First-principles data

- La2Pd4GaAl3 in P-4m2, tetragonal, [001] axis strained uniaxially by -3.6%: MS-PBEl mean atomic volume 19.5 Å³/atom
- Sr2MgSe3 in P-3m1: HSE06 density 4.466 g/cc, average distance from each atom to its closest neighbor 2.963 Å, unit cell dimension a 4.243 Å, lattice constant c 10.41 Å, mean distance between the selenium site and the 6 closest atoms 3.006 Å
- SbPS in P4/nmm, tetragonal, keeping the SbPSe lattice: rVV10 mean density of states in a window of roughly ±0.2 eV centred on E_F 0.315 states/eV per atom
- CrO in P42/mmc, tetragonal, (001) in-plane biaxial strain of -0.8%: PBEsol+DMFT largest screened d-shell local moment in the paramagnetic phase 3.726 Bohr magnetons, largest instantaneous d-shell moment m_inst 3.815 Bohr magnetons
- Mg3In2Ga3 in Immm, orthorhombic: GGA-PBEsol mean density of states in a window of roughly ±0.2 eV centred on E_F 0.388 states/eV per atom
- TiFeNi2 in I4/mmm: PET-OMat-S (machine-learned potential) mean atomic volume 12.1 Å³/atom
- Pt7Ag in Fm-3m, cubic: HSE06 bulk elastic modulus 250 GPa
- La2Ni2In in P4/mbm, tetragonal, (100) in-plane biaxial strain of +1.2%: r²SCAN mean atomic volume 22.7 Å³/atom
- ZrGaNi6 in P4/mmm, tetragonal: MACE-MPA-0 (machine-learned potential) lowest zone-center optical phonon frequency (negative if imaginary) 112.8 cm^-1
- Hf3Zr3CoBi2 in P-62m, hexagonal, (0001) in-plane biaxial strain of -0.5%: MGGAC mean density of states in a window of roughly ±0.2 eV centred on E_F 0.668 states/eV per atom
- TiAgPtAl in I-4m2, tetragonal: HSE06 calculated band gap 0.00 eV
- Pb5TaSb3O15 in P3m1, trigonal: MACE-MPA-0 (machine-learned potential) mean atomic volume 14.1 Å³/atom
- Hf2Co7 in C2/m, monoclinic: LDA (remark: doubtful: it includes the strain energy of another functional's geometry) E_form -0.28 eV per atom
- ZrNiGe in P4/nmm, tetragonal, at 15 GPa: LDA mean density of states in a window of roughly ±0.2 eV centred on E_F 0.492 states/eV per atom
- BaAg2SiO3Se in Cmm2, -2% biaxial strain in the (100) plane: r²SCAN E(ε) − E(0) 4.097 meV per atom, mean biaxial stress (tension positive) -1.875 GPa
- TlKIn2O2 in Cm, monoclinic, at 8 GPa: r²SCAN mean density of states in a window of roughly ±0.2 eV centred on E_F 0.087 states/eV per atom
- In3Ga2P5 in P4/mmm: r²SCAN mean atomic volume 20.8 Å³/atom
- CN6O in Pnma, at 4 GPa: r2SCAN+D3(BJ) median optical transition energy E_med 6.692 eV
- Sc2In2SbTe3 in Imm2, orthorhombic: r²SCAN (remark: doubtful: it includes the strain energy of another functional's geometry) E_form -0.80 eV per atom
- UAuSb2 in P4/nmm, +1% biaxial strain in the (001) plane: GGA-PBEsol mean atomic volume 23.0 Å³/atom
- CrSnO2 in P63/mmc, hexagonal, parallel spins: r2SCAN+SOC largest atomic spin magnetic moment 2.908 Bohr magnetons, largest magnitude of the atomic orbital moment μ_L 0.026 Bohr magnetons
- Nb2AlN in P63/mmc, hexagonal: GGA-PBEsol E_form -0.83 eV per atom
- SrPd2SnP in I4mm, +2.4% biaxial strain in the (001) plane: HSE06 mean density of states in a window of roughly ±0.2 eV centred on E_F 0.301 states/eV per atom
- Pb3GeO8 in P2, monoclinic: HSE06 calculated direct gap E_g,dir 0.726 eV